Simulation summary

MgHg3Zn2S6 (Cm), substitutional Cl impurity at the S site (next to 2 Hg and 2 Zn), 1 in 18 | GGA-PBEsol | substitution energy: 0.33 eV
Nb4RhPt3 (P4/mmm), Ti substituting for Nb (next to 4 Nb and 8 Pt), 1 in 16 | HSE (remark: doubtful) | substitution energy: -0.40 eV
beta-Ba2TiO4, substitutional Fe impurity at the Ti site, 1 in 4 | HSE | substitution energy: 6.19 eV
Zr2Ta2MoC5 (Imm2), substitutional Se impurity at the C site (site 2 of 5), 1 in 15 | HSE | substitution energy: 0.95 eV
Sc4Ir3 (R-3m), Ti substituting for Sc (7-fold site), 1 in 16 | GGA-PBEsol | substitution energy: 0.16 eV
CdHgZn2Se4 (P1), substitutional Cu impurity at the Zn site (site 2 of 2), 1 in 8 | LDA | substitution energy: 1.41 eV
Mn2AuS4 (Fd-3m), substitutional Bi impurity at the Au site, 1 in 4 | GGA-PBEsol | substitution energy: 1.08 eV
Cd4Hg3Te7 (R3m), substitutional Mg impurity at the Cd site (site 3 of 4), 1 in 12 | GGA-PBEsol (remark: doubtful: it includes the strain energy of another functional's geometry) | substitution energy: -0.96 eV
ZrTiTe4 (P2/m), In substituting for Ti, 1 in 4 | r²SCAN+D3(BJ) | substitution energy: 2.10 eV
Hf2ZrSe2Te4 (P3m1), substitutional As impurity at the Se site (next to 3 Zr), 1 in 8 | rVV10 | substitution energy: 1.42 eV
MgPt2Zn2Ga2 (R-3m), substitutional Ni impurity at the Pt site, 1 in 8 | SevenNet-l3i5 (machine-learned potential) | substitution energy: 1.03 eV
MgNiSi (I4/mmm), substitutional Ge impurity at the Si site, 1 in 10 | mBEEF (remark: doubtful: it includes the strain energy of another functional's geometry) | substitution energy: -0.02 eV
Heusler ScCu2Ga (Fm-3m), Hf substituting for Sc, 1 in 8 | GGA-PBEsol | substitution energy: 0.30 eV
Ba3ScNb2O9 (P-3m1), Cs substituting for Ba (site 2 of 2), 1 in 6 | PET-OMat-S (machine-learned potential) | substitution energy: 2.21 eV
La2AsTe (R3m), I substituting for Te, 1 in 13 | r²SCAN | substitution energy: 0.47 eV
Hf2MnFeIr2Al2 (P-4m2), Zn substituting for Mn, 1 in 4 | r²SCAN | substitution energy: -0.06 eV
Ca3LaPd4 (P4/mmm), substitutional Y impurity at the La site, 1 in 4 | GGA-PBEsol | substitution energy: -0.32 eV
TaWSi4 (C2/m), Sb substituting for Si (next to 5 Si, 4 Ta and 1 W), 1 in 24 | TM (remark: doubtful: it includes the strain energy of another functional's geometry) | substitution energy: 1.66 eV
RbCuTe3 (C2/c), substitutional Cd impurity at the Cu site, 1 in 6 | r²SCAN | substitution energy: -0.51 eV
Pt7Cu (Fm-3m), substitutional Cd impurity at the Cu site, 1 in 4 | r²SCAN | substitution energy: -0.61 eV
Sc4GaN5 (I4/mmm), substitutional In impurity at the Sc site (site 2 of 2), 1 in 20 | vdW-DF-cx (remark: doubtful: it includes the strain energy of another functional's geometry) | substitution energy: 5.09 eV
NbVSb4 (Cm), substitutional Ti impurity at the Nb site, 1 in 6 | HSE | substitution energy: -0.08 eV
Ba2Ag3In4Ga (C222), Pb substituting for In (site 3 of 3), 1 in 12 | r²SCAN+rVV10 (remark: doubtful: it includes the strain energy of another functional's geometry) | substitution energy: 0.08 eV
Al2SiO5 (Pnnm), In substituting for Al (6-fold site), 1 in 8 | TPSS (remark: doubtful: it includes the strain energy of another functional's geometry) | substitution energy: 4.56 eV